Computed values

Compound; Symmetry; System; Method; Remark; Change of the net moment by a vacancy [μB]
SrIr2Si2; I4/mmm; neutral Sr vacancy; DFT-r2SCAN; -; 0.00
orthorhombic Ta5NbIr4Pt2Al4Sb2; C222, No. 21; neutral Pt-site vacancy; DFT-r2SCAN; -; 0.00
rhombohedral In6MoO12; R-3, No. 148; neutral O-site vacancy; DFT-r2SCAN; -; 2
Hf8O15; P1; neutral Hf vacancy; DFT-r2SCAN; -; 0.00
hexagonal Sc3AlN2; P6_3/mmc, No. 194; neutral Al-site vacancy; DFT-r2SCAN; -; 0.76
orthorhombic Gd4Au2O9; Pbcn, No. 60; neutral O-site vacancy; DFT-r2SCAN; -; 0.00
orthorhombic Hf2NbN3; Cmcm, No. 63; neutral N-site vacancy; DFT-r2SCAN; -; 0.00
cubic Sr2AlSbO6; Fm-3m, No. 225; neutral O-site vacancy; DFT-r2SCAN; -; 0.00
perovskite scandium chromite; -; neutral Sc-site vacancy; DFT-r2SCAN; -; 1.32
βII-lithium cobalt silicate; -; neutral O-site vacancy; r2SCAN+U; -; 0.00
calcium metagermanate perovskite; Pnma, No. 62; neutral O-site vacancy; DFT-HSE06; -; 0.00
tetragonal KTl3Cr2V2F12; P-4m2, No. 115; neutral vanadium-site vacancy; DFT-r2SCAN; -; 3.88
In5Ga3N8; P-4; neutral Ga vacancy; DFT-r2SCAN; unsure; 0.00
monoclinic Pd5Se4; P2_1/c, No. 14; neutral Se-site vacancy; DFT-r2SCAN; -; 0.00
triclinic LiMoSe2; P-1, No. 2; neutral Se-site vacancy; r2SCAN+rVV10; -; 0.00
tetragonal ScAl; P4mm, No. 99; neutral Sc-site vacancy; DFT-r2SCAN; -; 0.33